At the DFT (r2SCAN) level, a Si-for-Al substitution in rhombohedral AlZnScO4 [R3m] (1/4 substitution) shows an energy of substitution of 3.66 eV.
At the optB86b-vdW level, a Pb-for-Pt substitution in L12 PtFe3 [Pm-3m] (1/8 substitution) (remark: doubtful: it includes the strain energy of another functional's geometry) shows an energy of substitution of 1.79 eV.
According to MACE-MPA-0 (machine-learned potential), a C-for-Si substitution (next to 1 Co, 6 Ni and 6 Si) in rhombohedral Ni3CoSi4 [R3] (1/16 substitution) has an energy of substitution of 3.56 eV.
According to rev-vdW-DF2, a Fe-for-Mo substitution (site 1 of 2) in orthorhombic ordered W0.25Mo0.75S2 [Imm2] (1/6 substitution) has an energy of substitution of 2.84 eV.